Task: estimate the PBEsol result for LuNbO4 [I4_1/amd].
Answer: volume 13.9 Å³/atom

Task: estimate the PBEsol result for HfAu2Al [Fm-3m].
Answer: density of states within about 0.2 eV of the Fermi level 0.307 states/eV per atom, mean Fermi velocity 7.933 10⁵ m/s, shear modulus (Hill average) 25.49 GPa, Young's modulus (Hill average) 72.61 GPa, elastic constant C11 175.2 GPa and elastic constant C12 152.4 GPa

Q: What does LDA give for stishovite (SiO2)?
A: The mean electron mass is 0.47 m_e.
When SiO2 (amorphous) is measured, the electron mass is 0.5 m_e (film, tunnelling effective mass, thermally grown thin oxide, Fowler-Nordheim tunnelling).

Task: estimate the LDA result for gray tin (Sn).
Answer: density of states within about 0.2 eV of the Fermi level 0.060 states/eV per atom

Task: estimate the PBEsol result for Ta4As3P [C2].
Answer: density 12.20 g/cm³, mean distance to the nearest neighbour 2.560 Å, lattice constant a 4.814 Å, lattice constant b 11.51 Å, lattice constant c 4.814 Å and β of the conventional cell 90.21 °

Q: What does vdW-DF-cx give for delafossite CuLaO2 [R-3m]?
A: The mean electron mass is 0.74 m_e.

Task: estimate the PBEsol result for CsCl-type PdIn.
Answer: volume 17.1 Å³/atom

Q: What does PBEsol give for CdPtF6 [R-3]?
A: The density is 6.314 g/cm³, the mean distance to the nearest neighbour is 1.980 Å, the lattice constant a is 5.133 Å, the lattice constant c is 14.58 Å and the mean distance from the Pt site to its 6 nearest neighbours is 1.944 Å.
When CdPtF6 (R-3) is measured, the density is 6.28 g/cm³ (LiSbF6 type, powder) and a = 5.12, c = 14.62 Å (LiSbF6 type, powder).

Q: What does PBE+D4 give for AlAs?
A: The mean electron mass is 0.32 m_e.
Measurements on it find an electron mass of 0.71 m_e (density-of-states, X minimum).

Q: What does PET-OMAD-S (machine-learned potential) give for Cu3Au-type TaIr3 (remark: without LO-TO splitting)?
A: The top optical phonon is 171 cm-1.

Task: estimate the PBEsol result for Mo (under uniaxial strain of +2% in the [111] direction).
Answer: lattice constant a 3.136 Å, density 10.34 g/cm³, mean distance to the nearest neighbour 2.700 Å, shortest distance from Mo to its first shell of neighbours 2.700 Å, longest distance from Mo to its first shell of neighbours 2.764 Å and mean transverse strain -0.670 %
In the lab, unstrained Mo (bc cubic, Im-3m) shows a density of 10.2 g/cm³ (293 K). In the lab, unstrained Mo (bcc, Im-3m) shows a = 3.15 Å (298 K).

Q: What does PBE+D3(BJ) give for zinc-blende CdS [F-43m]?
A: The shear modulus (Hill average) is 15.74 GPa, the Young's modulus (Hill average) is 43.36 GPa, the elastic constant C11 is 70.17 GPa, the elastic constant C12 is 53.46 GPa and the elastic constant C44 is 24.01 GPa.
Experimentally, CdS (P63mc) has a Young's modulus of 41 GPa (polycrystal, 298 K). Experimentally, CdS (hexagonal, P63mc) has a shear modulus of 15 GPa (polycrystal, 293 K).

Task: estimate the LDA result for Hf2Ge [I4/mcm].
Answer: density of states within about 0.2 eV of the Fermi level 0.402 states/eV per atom

Task: estimate the revPBE result for In2AlN3 [P-3m1] (under uniaxial strain of +1.2% in the [0001] direction).
Answer: calculated smallest direct gap 1.136 eV

Task: estimate the PBE result for InP (under uniaxial strain of -0.75% in the [001] direction).
Answer: hole mass (harmonic mean over directions) 0.125 m_e
Experiment gives unstrained InP (zincblende, F-43m) a hole mass of 0.6 m_e.

Task: estimate the PBEsol result for TiMoN [I-4m2].
Answer: lowest optical phonon at the zone centre (negative if imaginary) 177.8 cm⁻¹